Computed values

Compound; Space group; Case; Functional; Average electron effective mass [m₀]
Al4AsCu2PSe4; C222; -; BEEF-vdW; 0.16
Cl6IrNaRb2; P-3m1; -; DFT-r2SCAN; 1.32
CdHgMgS4Zn; I-4; -; TASK; 0.26
BiSBr (bismuth sulfide bromide); P21/m; 2D form, 1 layer; TASK; 0.36